crystal; symmetry; case; method; remark; result
Cu2O; No. 224; for T = 300 K; r2SCAN; -; "median phonon MFP for thermal transport 6.2 nm; median group velocity vg of the heat carriers 2.7 km s⁻¹; median heat-carrier lifetime 2.7 ps"
Mo2C; No. 162; -; r2SCAN; -; energy below which phonons contribute half of the electrical resistivity at 77 K 16 meV
Heusler Co2TiGe; -; -; r2SCAN; -; "dω/dP of the highest-frequency phonon 2.6 cm-1/GPa; Gruneisen parameter of the highest phonon mode 1.92; γ_min for phonon modes with ω ≥ 50 cm-1 1.84; volumetric elastic modulus 198 GPa"
Ga(SO4)F; No. 2; -; r2SCAN; -; static dielectric constant ε0 6.6
CoSbF5; No. 15; -; r²SCAN+U; "has imaginary modes; without LO-TO splitting"; highest phonon wavenumber at q = 0 (without LO–TO splitting) 540 cm-1
VP2; C2/m; electrons; r²SCAN+SOC; The undoped crystal's own electrons and holes change the coefficient by 10 μV/K or more up to 10²⁰ per cm³ at 300 K, up to 10²¹ at 600 K and up to 10²¹ at 900 K, and the second set's often at heavier doping and lower temperature too. Those values hang on the overlap, and on giving electrons and holes the same relaxation time. r2SCAN can close a real gap. HSE06 gives these bands no gap; "thermopower at 900 K for a doping level of 1e+18 cm⁻³ -7 uV/K; thermopower at 900 K for a doping level of 1e+19 cm⁻³ -8 uV/K; thermopower at 900 K for a doping level of 1e+20 cm⁻³ -14 uV/K; thermopower at 900 K for a doping level of 1e+21 cm⁻³ -53 uV/K"
Ba3Bi2MgO9; P-3m1; -; r²SCAN+SOC; The undoped crystal's own electrons and holes change the coefficient by 10 μV/K or more up to 10²¹ per cm³ at 300 K, up to 10²¹ at 600 K and up to 10²¹ at 900 K, and the second set's often at heavier doping and lower temperature too. Those values, of which some even have their sign reversed, hang on the overlap, and on giving electrons and holes the same relaxation time. r2SCAN can close a real gap. HSE06 gives these bands a gap of 0.74 eV; "undoped Seebeck coefficient at 300 K -24 uV/K; undoped Seebeck coefficient at 600 K -40 uV/K; undoped Seebeck coefficient at 900 K -50 uV/K"
CaTaWO6; No. 102; -; r²SCAN+U; -; "square root of the per-axis mean-square displacement (MSD) of Ca at 298 K 0.081 Å; square root of the per-axis mean-square displacement (MSD) of Ta at 298 K 0.060 Å; square root of the per-axis mean-square displacement (MSD) of W at 298 K 0.056 Å; square root of the per-axis mean-square displacement (MSD) of O at 298 K 0.081 Å"